First-principles data

Within DFT (r2SCAN), (111) cleavage of cubic aluminum arsenide (F-43m, No. 216) (cleaved between atomic layers 2.46 Å apart, one surface Al-terminated and the other As-terminated) (remark: not checked against measurements) is found to have a peak traction (in rigid separation) of 18.6 GPa and an opening at the peak traction of 0.65 Å.
(100) cleavage of cubic BZO (Pm-3m, No. 221) (perovskite (cubic), layer spacing 2.10 Å at the cut, mixed Zr–O and Ba–O terminations on the two sides) was studied in PBEsol on rescaled r2SCAN geometries (remark: not checked against measurements), where its peak traction (in rigid separation, estimated at r2SCAN's peak opening) equals 18.1 GPa.
Within DFT (r2SCAN), (100) cleavage of orthorhombic platinum silicide (Pnma, No. 62) (MnP-type, b < a < c, cleaved between atomic layers 0.81 Å apart, both faces Si-terminated) (remark: not checked against measurements; in r2SCAN the structure is unstable, or nearly so, even before it's strained; another cut of this plane is weaker) is found to have a peak traction (in rigid separation) of 27.3 GPa and an opening at the peak traction of 0.55 Å.
(210) cleavage of cubic table salt (Fm-3m, No. 225) (cleaved between atomic layers 1.25 Å apart, each surface terminated by both Na and Cl) was studied in DFT (r2SCAN) (remark: not checked against measurements; may be a few % off, from the grid), where its peak traction (in rigid separation) equals 4.16 GPa and its opening at the peak traction equals 0.6 Å.